Simulation summary

r2SCAN run on Mg6NiO8 in Fm-3m, neutral Mg vacancy, 30-atom cell, from the pure elements finished: energy of formation = 9.22 eV
r2SCAN run on ScCoNiGe₂ in No. 119, (100) surface plane, 5.7 Å film (remark: doubtful: it includes the strain energy of another functional's geometry) finished: γ_surf = 1.93 J/m²
PBEsol+DMFT run on Ag2CdSnSSe3 in Cm, Cr substituting for Sn, 1 in 4 finished: maximum dynamically screened moment of a d shell in the paramagnetic state = 2.426 μB, largest instantaneous d-shell magnetic moment = 2.830 μB
HSE06 run on TiVCoAl in No. 216 (remark: doubtful) finished: magnetic moment = 0.75 Bohr magnetons per atom
r²SCAN+rVV10 run on HfTiNi₂Si₈ in No. 1, neutral silicon vacancy (site 1 of 8), 36-atom cell (remark: doubtful: a label or description may not fit the structure that was computed) finished: mean density of states in a window of roughly ±0.4 eV centred on EF = 0.358 states/eV per atom
BEEF-vdW run on TiV₂ in No. 139, (110) surface plane, 6.4 Å film finished: mean density of states in a window of roughly ±0.2 eV centred on EF = 1.826 states/eV per atom
vdW-DF-cx run on Sr₈N₄O in No. 216 (remark: without LO-TO splitting) finished: highest Γ-point phonon frequency = 438 1/cm
PBEsol run on cubic Laves phase PuRu₂, palladium incorporated on the ruthenium sublattice, 1 in 16 finished: mean density of states in a window of roughly ±0.4 eV centred on EF = 2.242 states/eV per atom, spin polarization around the Fermi energy = 61.86 %, net spin magnetization integrated over the cell = 32.81 μB, largest local spin magnetic moment μ_spin = 4.601 μB
rVV10 run on Nb₂RhS₆ in No. 12, 2D slab, 1 layer (remark: doubtful) finished: electron work function = 6.08 eV
optB88-vdW run on Sb₂As₂Te₃ in No. 6 (remark: doubtful: it includes the strain energy of another functional's geometry) finished: ΔEf = -0.02 eV/atom
PBEsol run on Ru₃NiAl₆ in No. 38, (010) surface plane, 6.5 Å film finished: electron work function = 4.72 eV
PBEsol run on L12 TaIr₃, indium incorporated on the iridium sublattice, 1 in 24 finished: mean density of states in a window of roughly ±0.4 eV centred on EF = 0.386 states/eV per atom